DFT results

mBJ run on LuYP2O8 (I-4m2) (remark: doubtful) finished: electron effective mass = 2.95 m_e
PBEsol+D3 run on AlN (aluminum nitride), (0001) biaxial strain, ε = -2% finished: electron effective mass = 0.31 m_e
LDA run on cubic cadmium sulfide (F-43m) finished: electron effective mass = 0.10 m_e [observed: CdS (wurtzite, P63mc): electron mass = 0.21 m_e (300 K)]
TPSS run on TiSiC2 (P3m1) (remark: doubtful) finished: electron effective mass = 0.27 m_e